DFT results

With r²SCAN, we obtain for tetragonal AuPd3Si4Y2 in P-4m2, no. 115 a ρλ along the worst axis of 15.7 ×10⁻¹⁶ Ω m².

With r²SCAN, we obtain for tetragonal Al3GaLa in I4mm, no. 107 a ρλ along the worst axis of 15.7 ×10⁻¹⁶ Ω m².

With r²SCAN, we obtain for rhombohedral CuLaNiZn in R3m, no. 160 a ρλ along the worst axis of 19.4 ×10⁻¹⁶ Ω m².

Calculations on Mg6Zn5In in P2/m with r²SCAN yield a ρλ along the worst axis of 9.97 ×10⁻¹⁶ Ω m².

Calculations on hexagonal AlV3Zn3 in P63/m, no. 176 with r²SCAN yield a ρλ along the worst axis of 39.7 ×10⁻¹⁶ Ω m².

Calculations on tetragonal BaGeInIr in P4/nmm, no. 129 with r²SCAN yield a ρλ along the worst axis of 193 ×10⁻¹⁶ Ω m².

With r²SCAN, we obtain for hexagonal Ge2IrTi6 in P-62m, no. 189 a ρλ along the worst axis of 35.1 ×10⁻¹⁶ Ω m².

With r²SCAN, we obtain for monoclinic AgBa4Bi in C2/c, no. 15 a ρλ along the worst axis of 116 ×10⁻¹⁶ Ω m² and a degree of transport spin polarisation of 3 %.

With r²SCAN, we obtain for monoclinic AlPt2SnSr in P21/m, no. 11 a ρλ along the worst axis of 20.7 ×10⁻¹⁶ Ω m².

Calculations on PdAg4Au4 in I4/mmm with r²SCAN yield a ρλ along the worst axis of 14.6 ×10⁻¹⁶ Ω m².

Calculations on tetragonal AlCaYZn in P4mm, no. 99 with r²SCAN yield a ρλ along the worst axis of 22.9 ×10⁻¹⁶ Ω m² and a degree of transport spin polarisation of -7 %.

Calculations on tetragonal NdPt2Si2 in P4/nmm, no. 129 with r²SCAN yield a ρλ along the worst axis of 27.1 ×10⁻¹⁶ Ω m².

With r²SCAN, we obtain for LaAu2Al in R-3m a ρλ along the worst axis of 24.2 ×10⁻¹⁶ Ω m².

Calculations on rhombohedral LaNi2Zn in R-3m, no. 166 with r²SCAN yield a ρλ along the worst axis of 25.1 ×10⁻¹⁶ Ω m².

Calculations on Ba3Ga2Sb4 in C2/m with r2SCAN+rVV10 yield a ρλ along the worst axis of 235 ×10⁻¹⁶ Ω m².

Calculations on orthorhombic Ge6Lu4Zn5 in Cmc21, no. 36 with r²SCAN yield a ρλ along the worst axis of 208 ×10⁻¹⁶ Ω m².

With r²SCAN, we obtain for ScTiCo2Sb2 in Pmn21 a ρλ along the worst axis of 25.1 ×10⁻¹⁶ Ω m² and a degree of transport spin polarisation of -10 %.

With r²SCAN, we obtain for monoclinic Ni3Sr2Zn2 in C2/m, no. 12 a ρλ along the worst axis of 32.8 ×10⁻¹⁶ Ω m².

Calculations on KPu2F8 in C2/m with r2SCAN+U yield a ρλ along the worst axis of 733 ×10⁻¹⁶ Ω m² and a degree of transport spin polarisation of 100 %.

With r²SCAN, we obtain for Mg2PdGa in P21/m a ρλ along the worst axis of 19.0 ×10⁻¹⁶ Ω m².

With r²SCAN, we obtain for orthorhombic Ca6Ni2Sr in Immm, no. 71 a ρλ along the worst axis of 35.8 ×10⁻¹⁶ Ω m².

With r²SCAN, we obtain for orthorhombic Ca3Cu4Si4 in Immm, no. 71 a ρλ along the worst axis of 19.0 ×10⁻¹⁶ Ω m².

Calculations on monoclinic CuGa3La3 in C2/m, no. 12 with r²SCAN yield a ρλ along the worst axis of 61.4 ×10⁻¹⁶ Ω m².

With r²SCAN, we obtain for orthorhombic Mo3NbW4 in Pmmm, no. 47 a ρλ along the worst axis of 9.02 ×10⁻¹⁶ Ω m².

Calculations on orthorhombic Cu3SiSr2 in Pmm2, no. 25 with r²SCAN yield a ρλ along the worst axis of 30.2 ×10⁻¹⁶ Ω m².

Calculations on orthorhombic InIrZn in Pmmm, no. 47 with r²SCAN yield a ρλ along the worst axis of 16.0 ×10⁻¹⁶ Ω m².

With r²SCAN, we obtain for hexagonal Bi2SiZr6 in P-62m, no. 189 a ρλ along the worst axis of 50.2 ×10⁻¹⁶ Ω m².

With r²SCAN, we obtain for monoclinic Ag4Ca3Cu2 in C2/m, no. 12 a ρλ along the worst axis of 25.0 ×10⁻¹⁶ Ω m².

Calculations on monoclinic FeIrS4 in P21/c, no. 14 with r²SCAN yield a ρλ along the worst axis of 29.0 ×10⁻¹⁶ Ω m² and a degree of transport spin polarisation of 14 %.

With r²SCAN, we obtain for Y3RhAu in P-1 a ρλ along the worst axis of 30.2 ×10⁻¹⁶ Ω m².

Calculations on orthorhombic Ge4Li4Nd3 in Immm, no. 71 with r²SCAN yield a ρλ along the worst axis of 55.7 ×10⁻¹⁶ Ω m².

With r²SCAN, we obtain for hexagonal TmZn5 in P63/mmc, no. 194 a ρλ along the worst axis of 27.3 ×10⁻¹⁶ Ω m².